| Crystal | Space group | Method | net spin moment [Bohr magnetons per atom] |
|---|---|---|---|
| Cs2Cu3NiF10 | C2/m, #12 | r2SCAN+U | 0.06 |
| ordered Ta3W0.875Mo0.125 | Fm-3m, #225 | r2SCAN | 0.00 |
| Ca4ZnSe5 | R3m, #160 | r2SCAN+rVV10 | 0.00 |
| ordered Mg0.2Zn0.8S | I-4, #82 | r2SCAN | 0.00 |